Simulation summary

| Formula | Space group | System | Theory | Computed energy band gap [eV] | measured |
|---|---|---|---|---|---|
| CaMgSe2 | No. 160 | - | hybrid DFT (HSE06) | 3.07 | - |
| Ni4In5Sn3 | No. 215 | - | hybrid DFT (HSE06) | 0.00 | - |
| Mo2N (dimolybdenum nitride) | No. 194 | - | hybrid DFT (HSE06) | 0.00 | Mo2N (phase not stated): band gap = 0 eV (a metal, no gap) |
| Sc2InN3 | No. 11 | - | M06-2X | 5.11 | - |
| AlNbO4 (aluminum niobate) | No. 65 | -1% biaxial strain in the (100) plane | DD-r2SCANH | 3.59 | - |
| Ba2TaO4 | No. 139 | at 6 GPa | BLYP | 0.00 | - |
| kesterite CZTSe | - | +1% biaxial strain in the (100) plane | DFT-PBEsol | 0.00 | unstrained Cu2ZnSnSe4 (kesterite, I-4): band gap = 1.05 eV (300 K, direct) |
| CaClAt | No. 129 | - | r2SCAN+D3(BJ)-ATM | 3.79 | - |
| VAuGa | P-62m | on the lattice of VIrGa | hybrid DFT (HSE06) | 0.00 | - |
| MgBe3S2Te2 | No. 160 | - | DFT (r2SCAN) | 1.09 | - |
| SrLuAgS3 | Cmcm | - | DD-RSH-CAM | 3.16 | - |
| MnRh2Ti | Fm-3m | - | hybrid DFT (HSE06) | 0.00 | - |
| GaY2Ag | No. 225 | on the lattice of MgY2Ag | HSE12s | 0.00 | - |
| Cu2ZnSnSe2S2 | Pmn21 | - | DFT-PBEsol | 0.00 | - |
| InGaAsP | No. 115 | +1.5% uniaxial strain along [001] | hybrid DFT (HSE06) | 1.10 | - |
| KAs4O6Br | No. 191 | - | DD-RSH-CAM | 5.38 | - |
| CdHg2ZnTe4 | No. 6 | - | AM05 | 0.00 | - |
| MgCdSe2 | No. 115 | -3.6% biaxial strain in the (001) plane | r2SCAN+SOC | 1.90 | - |
| Ti3W3Al2C4 | No. 164 | - | DFT (r2SCAN) | 0.00 | - |
| MgSe (magnesium selenide) | No. 129 | - | HSE06+D3 | 3.04 | MgSe (zinc blende, F-43m): band gap = 4.05 eV (300 K) |
| Na2Sc2SeTe3 | No. 5 | on the lattice of Na2Ga2SeTe3 | hybrid DFT (HSE06) | 2.77 | - |
| Y4As3S | Cmmm | - | HISS | 0.00 | - |
| Zr2TiGa | No. 123 | on the lattice of Zr2TiSn | SCAN+rVV10 | 0.00 | - |
| ScWN3 | No. 6 | on the lattice of YWN3 | hybrid DFT (HSE06) | 1.40 | - |
| AlBAs2 | No. 160 | -2% biaxial strain in the (0001) plane | TPSS | 0.29 | - |
| W5Ti3 | No. 6 | - | HSEsol | 0.00 | - |
| HfIn5 | No. 65 | - | DFT-PBEsol | 0.00 | - |
| BaY2S2Se2 | No. 66 | on the lattice of BaIn2S2Se2 | hybrid DFT (HSE06) | 2.85 | - |
| Ca2Mg4SSe5 | No. 2 | - | evGW@r2SCAN | 4.37 | - |
| FePt2Ni | No. 123 | - | DFT (LDA) | 0.00 | - |
| Cd2Zn2SeTe3 | No. 8 | on the lattice of Mg2Zn2SeTe3 | DD-r2SCANH | 1.82 | - |
| Zr2Ag3 | No. 129 | +2% biaxial strain in the (100) plane, other dimensions held | hybrid DFT (HSE06) | 0.00 | - |